DFT results

formula; symmetry; system; method; remark; result; observed
titania; P3₁21; uniaxially strained by +1% along [0001]; WC; doubtful; mh* (harmonic average over directions) 1.637 mₑ; unstrained TiO2 (anatase, I41/amd): hole mass 0.8 m_e
ordered TiPtSi₀.₅Ge₀.₅; P-4m2; under biaxial strain of +0.8% in the (001) plane; PBE; -; "mh* (harmonic average over directions) 0.688 mₑ; E(ε) − E(0) 1.227 meV atom⁻¹; average in-plane normal stress (+ tensile, − compressive) 1.472 GPa"; -
ordered K₀.₅Li₀.₅S; P3m1; -; PBEsol; -; mh* (harmonic average over directions) 1.123 mₑ; -
F3 Li2 Na1; I4/mmm; -; rSCAN; doubtful; mh* (harmonic average over directions) 2.382 mₑ; -
Hf1 N8 Si5; R-3m; in the unit cell of GeSi₅N₈; GFN1-xTB (tight binding); -; mh* (harmonic average over directions) 1.021 mₑ; -
Mo4S7Se; P3m1; -; GLLB-SC; -; mh* (harmonic average over directions) 0.936 mₑ; -
Al1 Ga5 P6; Cm; uniaxially strained by -3% along [010]; PBE; -; "mh* (harmonic average over directions) 0.232 mₑ; E(ε) − E(0) 8.294 meV atom⁻¹; stress along the uniaxial loading direction (positive for tension) -4.205 GPa"; -
natroxalate (NaCO₂); -; -; GLLB-SC; doubtful: the differences between the cells may be largely numerical noise or rounding; mh* (harmonic average over directions) 3.241 mₑ; -
RbKAl2H8; Cmmm; -; PBEsol; -; mh* (harmonic average over directions) 0.795 mₑ; -
Sb1 Sc1 Se1 Te2; -; 2D slab, under an in-plane biaxial strain of +2%; GLLB-SC; -; mh* (harmonic average over directions) 0.271 mₑ; -
Ga2S2Te; I41md; +1.2% biaxial strain in the (001) plane; LDA; doubtful; mh* (harmonic average over directions) 0.495 mₑ; -
ordered PbZr₀.₅Ti₀.₅O₃; P4mm; uniaxially strained by +2% along [100]; PBE; doubtful; mh* (harmonic average over directions) 0.562 mₑ; -